* sapphire (aluminum oxide), Al vacancy neighboring interstitial H ($\mathrm{V_{Al}}$–$\mathrm{H_{i}}$), charge -1, spin 1/2, about C1 symmetry, nucleus: Al with 6 O at 1.84 to 1.99 Å, 1.87 Å from the atom with the most spin: DD-PBE0 on HSE06 geometries e²qQ/h of ²⁷Al -2.02 MHz, site spin magnetisation (Voronoi-cell integration) -0.004 electrons